Computed values

| Crystal | Space group | Case | Method | Result |
|---|---|---|---|---|
| KSrAs | #216 | - | DFT-PBEsol | lowest optical phonon at the zone centre (negative if imaginary) 118.4 cm⁻¹; mean electronic relative permittivity 5.963; long-wavelength refractive index (mean over directions) 2.442; birefringence (extraordinary less ordinary index) 0.000 |
| ZrSnPtS6 | #156 | - | rVV10 | calculated smallest direct gap 1.162 eV |
| IrRu | #221 | - | vdW-DF2 | density of states within about 0.2 eV of the Fermi level 1.751 states/eV per atom; mean Fermi velocity 3.804 10⁵ m/s; spin polarisation near the Fermi level -11.66 %; largest spin moment on one atom 0.938 μB |
| WMoPt4 | P4/mmm | +2.4% uniaxial strain along [001] | DFT (LDA) | volume 14.9 Å³/atom |